a Ge dangling bond (backed by two Si and one Ge) near the interface of SiO2 on relaxed Si0.5Ge0.5(001), 0.9 Å into the Si0.5Ge0.5 from interface 1, total charge 0, reaction: Ge-H + H2O → Ge-OH + H2 by r²SCAN+rVV10 (remark: one path at one site in one model; not checked against measurements) => energy of the initial state relative to the neutral passivated site alone and H2O in the gas -0.52 eV, energy of the transition state relative to the neutral passivated site alone and H2O in the gas 1.66 eV, energy of the final state relative to the neutral passivated site alone and H2O in the gas 0.79 eV